First-principles data

Q: What does r2SCAN give for Cr6AlSi2B6 (Cmmm) (spin-orbit: if heavy)?
A: The resistivity at 300 K of a square wire 8 nm wide in r2SCAN, with any correction for spin-orbit coupling is 17.0 μΩ cm.

Q: What does r2SCAN give for YZrRh (Pnma) (spin-orbit: if heavy)?
A: The resistivity at 300 K of a square wire 8 nm wide in r2SCAN, with any correction for spin-orbit coupling is 69.6 μΩ cm.

Task: estimate the r2SCAN result for La2CuSiAs (P63/mmc) (spin-orbit: if heavy).
Answer: resistivity at 300 K of a square wire 8 nm wide in r2SCAN, with any correction for spin-orbit coupling 98.2 μΩ cm

Task: estimate the r2SCAN result for Mg2BC (R3m) (spin-orbit: if heavy).
Answer: resistivity at 300 K of a square wire 8 nm wide in r2SCAN, with any correction for spin-orbit coupling 16.9 μΩ cm